Calculated properties

β-Ga2Se3 (Cc), (010) surface, 11.7 Å film
functional: PBE
ionization potential (IP): 5.36 eV

NaTl (Fd-3m), (001) surface, 7.5 Å film
functional: PBEsol
remark: doubtful
density of electronic states g(E) within roughly 0.2 eV on either side of the Fermi level: 0.597 states/eV per atom

Al2GaSrSi (P-3m1)
functional: PBE
ΔHf: -0.23 eV atom⁻¹

AlIn2Ga9N12 (Cm)
functional: r2SCAN
remark: doubtful: it includes the strain energy of another functional's geometry
alloy formation enthalpy from the Cm parent compounds InGa3N4 and AlGa3N4: -7.409 meV per atom

germanium(110) surface, 18.3 Å layer with hydrogen surface passivation
functional: PBE
ionization potential (IP): 4.32 eV

Al2Mg(100) surface (Cmcm), film thickness 6.2 Å
functional: PBE
work function Φ: 4.12 eV

HfSiC2 (R3m), Ga substituting for Si, 1 in 7
functional: PBEsol
computed width of the largest electronic gap close to EF: 1.244 eV
computed HOMO-LUMO gap: 0.000 eV

strontium monosilicide, (100)-oriented slab, about 9 Å thick, with zirconium in place of the outermost strontium
functional: LDA
average nearest-neighbor distance: 2.684 angstrom
geometric thickness (center to center of the outermost atoms): 6.895 angstrom
distance from a substituted site to the nearest host atom in the film: 2.688 angstrom